Calculated properties

With r2SCAN, we obtain for intermetallic Mg2Zr (P-3m1, trigonal) an E_form of 0.05 eV atom⁻¹. Calculations on the cesium lithium aluminum fluoride Cs2LiAl3F12 (P4332, cubic) with r²SCAN0 yield an E_form of -3.77 eV atom⁻¹. With r2SCAN, we obtain for KW(PO4)2 (C2/m, monoclinic) an E_form of -2.33 eV atom⁻¹. Calculations on BaPt4Si (Cmcm) with r2SCAN yield an E_form of -0.78 eV atom⁻¹. With r²SCAN+rVV10, we obtain for the bismuth beryllium chloride BiBeCl5 (C2/c, monoclinic) an E_form of -1.40 eV atom⁻¹. Calculations on BaCdSbF (P4/nmm) with r²SCAN+rVV10 yield an E_form of -2.05 eV atom⁻¹. With PBE, we obtain for the barium nickel iridium oxide Ba2NiIrO6 (C2/m, monoclinic) an E_form of -1.63 eV atom⁻¹. With r²SCAN+rVV10, we obtain for Ag2CdSiPo4 (I-4, tetragonal) an E_form of 0.03 eV atom⁻¹. With r²SCAN+U, we obtain for O3-sodium cobalt oxide (R-3m, rhombohedral) an E_form of -1.53 eV atom⁻¹. With r2SCAN, we obtain for the lanthanum carbide La4C3 (I-43d, cubic) an E_form of -0.10 eV atom⁻¹. With r²SCAN+rVV10, we obtain for intermetallic SrGaSn (P63/mmc, hexagonal) an E_form of -0.66 eV atom⁻¹. Calculations on the sodium platinum hydride Na2PtH6 (P-31m, trigonal) with r2SCAN yield an E_form of -0.26 eV atom⁻¹.